First-principles data

Crystal & Space group & Method & Result \\
\hline
LaPt2Al3 & P6/mmm & r2SCAN meta-GGA & maximum ρλ over the transport axes 13.2 ×10⁻¹⁶ Ω m² \\
monoclinic intermetallic Ca3Mg3Zn & P21/m, #11 & r2SCAN meta-GGA & maximum ρλ over the transport axes 34.7 ×10⁻¹⁶ Ω m² \\
monoclinic intermetallic Y2PdZn & P21/m, #11 & r2SCAN meta-GGA & maximum ρλ over the transport axes 23.6 ×10⁻¹⁶ Ω m² \\
rhombohedral silver bismuth manganese selenide (Ag3Bi3MnSe8) & R-3m, #166 & r2SCAN+rVV10 & maximum ρλ over the transport axes 50.6 ×10⁻¹⁶ Ω m²; spin polarization of the current 49 % \\
tetragonal intermetallic Ti6FeZn & I4/mmm, #139 & r2SCAN meta-GGA & maximum ρλ over the transport axes 21.6 ×10⁻¹⁶ Ω m²; spin polarization of the current 8 % \\
orthorhombic intermetallic Zr2Ga2Al & Fdd2, #43 & r2SCAN meta-GGA & maximum ρλ over the transport axes 24.4 ×10⁻¹⁶ Ω m² \\
trigonal intermetallic Ba14Rh3Ag6 & P3m1, #156 & r2SCAN meta-GGA & maximum ρλ over the transport axes 80.7 ×10⁻¹⁶ Ω m² \\
tetragonal intermetallic SrLa4In5 & P4/mmm, #123 & r2SCAN meta-GGA & maximum ρλ over the transport axes 56.0 ×10⁻¹⁶ Ω m² \\